Simulation summary

- adsorbed SiH$_3$N(CH$_3$)$_2$ on Si-terminated TaSi$_2$(10$\bar{1}$2) carrying 17.7 pre-adsorbed Ta per nm², supercell area of 1.53 nm²: rev-vdW-DF2 (remark: an adsorbed state may be short-lived; it may split as it lands; the layer has a lower arrangement that the search missed) shortest N–Ta bond length between adsorbate and surface 2.23 angstrom, shortest Si–Ta bond length between adsorbate and surface 2.61 angstrom, shortest H–Ta bond length between adsorbate and surface 1.91 angstrom, internal C-N bond length of the adsorbate 1.48 angstrom, internal N-Si bond length of the adsorbate 1.91 angstrom, max. Si-H bond length (adsorbate) 1.71 angstrom